compound  case  theory  remark  NQCC C_Q for ¹⁷O [MHz]
amorphous InGaZnO<sub>4</sub> quenched at 270 K/ps  O atom (bonded to 3 Ga; 3.02 Å from the defect) at an O vacancy (charge 0; the missing O was bonded to 1 Ga and 2 Zn; nearest metals Ga at 1.5 Å, Zn at 1.7 Å, Zn at 1.9 Å, Ga at 2.7 Å and Ga at 2.7 Å)  HSE06 on r2SCAN geometries  such values missed their lab check; a learned potential made the glass; includes a lasting rearrangement of the glass  -3.69